Computed values

Task: estimate the DFT-PBEsol result for zinc blende Al0.83Sc0.17N with compensating vacancies on 2.08% of the cation sites and compensating vacancies on 2.08% of the N sites (stress-free, one quasi-random Al39Sc8N47 cell) (remark: not checked against measurements).
Answer: energy relative to the wurtzite phase 84.4 meV per formula unit

Task: estimate the HSE06 ΔSCF on r2SCAN geometries result for an In atom (neighbours O at 2.08, 2.09, 2.15, 2.17, 2.18 and 2.41 Å; nearest metal Zn at 2.99 Å) in non-crystalline InGaZnO4 formed by cooling at 3 kelvin per picosecond (defect-free, quenched sample 7) (remark: not checked against measurements; a learned potential made the glass).
Answer: core-level In 3d binding-energy shift (relative to its element's mean in the defect-free film) -0.38 eV

Q: What does r2SCAN + Landauer transport give for Al at the symmetric (20-21)[1-210] tilt GB in Ru (hcp) (substituting for Ru, 1.39 solute atoms per nm²) (remark: this method missed its lab check on pure metals' clean boundaries; may not be converged)?
A: The specific resistance added to the clean boundary's is 0.099 fΩ m², the specific resistance is 0.565 fΩ m², the mean electron reflection probability is 45.9 % and the Landauer conductance per area is 0.8123 ×10¹⁵ S/m².

Q: What does r2SCAN ΔSCF on r2SCAN+rVV10 geometries give for a Mg atom (in C5H5Mg; bonded to 5 C, and to O of the surface) of reacted MgCp2 (split into C5H5Mg (on O) and C5H5 (on Si)) on dried amorphous SiO2, with strained, exposed Si and 1.4 free OH per nm² (coverage 0.69 per nm²) (remark: its lab check passed, but had no case like this; one small patch, and a learned potential made the glass; the surface is metastable, as it has a lower form; its calibration, in a metal, may not carry over; other products may be lower)?
A: The core-level Mg 2p3/2 binding energy (from the vacuum level of the adsorbate-free surface, calibrated to one measured line) is 57.08 eV.